Simulation summary

[DFT-PBEsol] Ba3Hf2MnO9 [P-3m1]: formation energy = -3.13 eV per atom
[DFT-r2SCAN] ZrNi3Ge2Si2 [Pm], neutral Si-site vacancy (10-fold site), 32 atoms/cell (remark: doubtful: a label or description may not fit the structure that was computed): near-Fermi-level density of states (DOS, window half-width ≈ 0.4 eV) = 0.472 states/eV per atom
[optB88-vdW] NbV5Ni2 [P-4m2]: near-Fermi-level density of states (DOS, window half-width ≈ 0.4 eV) = 1.341 states/eV per atom
[DFT (LDA)] Ga5N2P3 [Imm2], (100) surface, 5.4 Å film (remark: doubtful: it includes the strain energy of another functional's geometry): surface energy γ = 1.08 J/m²
[DFT-HSE06] Sr2CuGe2O7 [P-421m], (100) surface, 4.1 Å film: ionization potential = 6.34 eV
[DFT-PBEsol] Fe4Al3Ge [P4/mmm], Pb substitutional on Al (site 2 of 2), sublattice concentration 1/12 (remark: doubtful): total spin magnetic moment of the cell = 6.037 μ_B
[DFT-r2SCAN] (10-10) hcp elemental tin surface [P63/mmc], slab thickness = 11.7 Å (remark: doubtful): near-Fermi-level density of states (DOS, window half-width ≈ 0.2 eV) = 0.494 states/eV per atom
[DFT-r2SCAN] (010) HgZnSSe surface [Pm], slab thickness = 14.1 Å: calculated Eg (direct) = 1.276 eV
[DFT-PBEsol] RaZnPF [P4/nmm], Ba substitutional on Ra, x_Ba = 12.5%: calculated largest energy gap near the Fermi level = 0.247 eV, calculated energy separation between the highest filled and lowest empty states = 0.247 eV
[HISS] Cu2ZrS3 [C2/m], (001) surface, 12.8 Å film: ionization potential = 5.60 eV
[DFT (LDA)] Y5Ge3 [P63/mcm], Co substitutional on Ge, x_Co = 16.7%: near-Fermi-level density of states (DOS, window half-width ≈ 0.4 eV) = 0.801 states/eV per atom
[HISS] Mo2SnS6 [P3m1], Te substituting for S (site 5 of 6), 1 in 24: calculated largest energy gap near the Fermi level = 0.451 eV, calculated energy separation between the highest filled and lowest empty states = 0.451 eV